First-principles data

1. CuKS3Th (#63): r²SCAN volume per atom 25 Å3/atom
2. Hf5Sc (#189): the Boltzmann equation for a metal (on r2SCAN's electron-phonon coupling, with PBEsol's spin-orbit correction) electron mean free path λ at room temperature (r2SCAN, with any SOC correction) 5.2 nm, phonon-limited electrical resistivity at room temperature (r2SCAN, including any spin-orbit correction) 39.19 μΩ-cm, r2SCAN resistivity of a square wire of width 8 nm at room temperature, including any spin-orbit correction 56.2 μΩ-cm, Drude relaxation time at room temperature (r2SCAN, with any spin-orbit correction) 11.7 fs, resistivity along the most resistive direction divided by that along the least resistive (r²SCAN, any spin-orbit correction included) 1.14, phonon-limited resistivity at room temperature along the most conductive direction (r2SCAN, with any spin-orbit correction) 37.54 μΩ-cm
3. BaPb(BO3)2 (R-3), (10-17) surface: r²SCAN E_surf 0.8 J/m²
4. Mo7Ti (#123): r²SCAN electron–phonon coupling constant times mean square phonon energy in r2SCAN 182 meV², Allen-Dynes logarithmic average frequency ω_ln calculated with the r2SCAN functional 23.7 meV
5. antiperovskite Ca3NTl: the Boltzmann equation for a metal (on r2SCAN's electron-phonon coupling, with PBEsol's spin-orbit correction) electron mean free path λ at room temperature (r2SCAN, with any SOC correction) 4.9 nm, phonon-limited electrical resistivity at room temperature (r2SCAN, including any spin-orbit correction) 47.93 μΩ-cm, r2SCAN resistivity of a square wire of width 8 nm at room temperature, including any spin-orbit correction 60.9 μΩ-cm, Drude relaxation time at room temperature (r2SCAN, with any spin-orbit correction) 11.3 fs, ρ_max/ρ_min over crystal directions 1.00, electrical resistivity due to phonon scattering at room temperature along the least resistive direction 47.93 μΩ-cm
6. Mg2Sn2AsP3 (C2): HSE06 theoretical minimum direct band gap 1.87 eV
7. Al2MgN4Si (#121): BSE on r2SCAN nitrogen K-edge XANES linear dichroic signal 0.86 Mb, Bethe-Salpeter exciton binding energy E_b of the first N 1s absorption peak -1.2 eV
8. O5SrTi2 (#63): HSE06, on the structure from r2SCAN, of the electrons alone, at long wavelengths birefringence Δn calculated with HSE06 0.053, refractive index from the HSE06 hybrid functional 2.171